At the HSE06+D3(BJ) level, trigonal HgB2C8N8 (P-3m1) shows a calculated smallest valence-to-conduction band gap at the same k-point of 6.521 eV.

According to LDA, orthorhombic ordered Ga1.5Al0.5NSb (Cmm2) has a heat of formation of -0.16 eV atom⁻¹.